Simulation summary

V$_{2}$O$_{3}$ (space group #166), at 8 GPa by PBEsol => dilatation ΔV/V -18.50 %
cristobalite-type BAsO$_{4}$, +3% biaxial strain in the (110) plane, other dimensions held by HSE06@PBE => calculated minimum direct band gap 6.752 eV
PI$_{3}$, two-dimensional structure by PBE => ionization energy 6.02 eV
GaAl$_{2}$PAs$_{2}$ (space group #156), +1% biaxial strain in the (0001) plane by PBE0@PBE => calculated minimum direct band gap 2.795 eV
RbInS2 (space group I-42d) by HSE06@PBE => calculated bandgap energy 2.85 eV
PbZn$_{2}$SeTe$_{2}$ (space group #44) by PET-OMAD-S (machine-learned potential) => cell volume per atom 31.1 Å3/atom
ZnLa$_{2}$P$_{2}$Te (space group #187), +0.75% biaxial strain in the (0001) plane by PBE => lowest ω$_{opt}$(Γ) (< 0 if imaginary) 35.10 cm^-1
ordered Si$_{0.5}$Ge$_{0.5}$ (space group #160) by PBEsol => electron effective mass 0.26 m₀
Ca$_{2}$GaVO$_{6}$ (space group #14), on the lattice of Ca2InVO6 by PBE => mean nearest-neighbour distance 2.007 angstrom, mean Ga-site bond distance (CN = 4) 2.003 angstrom
YSc$_{2}$In$_{2}$N$_{5}$ (space group #44) by r2SCAN+D3(BJ)+SOC => electron effective mass 0.33 m₀
B$_{3}$AlN$_{3}$As (space group #156) by PET-MAD-S 1.6 (machine-learned potential) (remark: without LO-TO splitting) => ω$_{max}$(Γ) 1143 cm^-1
La$_{2}$PtSiO$_{6}$ (space group #148) by MACE-MPA-0 (machine-learned potential) => lowest ω$_{opt}$(Γ) (< 0 if imaginary) -76.66 cm^-1
Ni$_{3}$Sn$_{2}$Sb$_{2}$ (space group #12), -0.5% uniaxial strain along [001] by PBE => lattice parameter a 12.34 angstrom, b-axis length 4.105 angstrom, unit-cell edge length c 5.278 angstrom, ρ 8.366 g/cm^3, mean nearest-neighbour distance 2.594 angstrom, minimum distance from Sb to its nearest neighbors 2.538 angstrom
GaAl2P3 (space group P3m1) by r2SCAN => cell volume per atom 20.5 Å3/atom
LaRu$_{3}$Sn$_{2}$ (space group #191) by PET-OMat-S (machine-learned potential) => C$_{44}$ 70.90 GPa, Poisson's ratio (Hill) 0.319, longitudinal sound speed in the polycrystalline material 4.712 km s⁻¹, aggregate shear-wave velocity V$_{S}$ 2.428 km s⁻¹, θ$_{D}$^el 296.7 K
GaAl2As3 (space group P3m1) by LDA => hole conductivity effective mass (directional harmonic mean) 0.195 m₀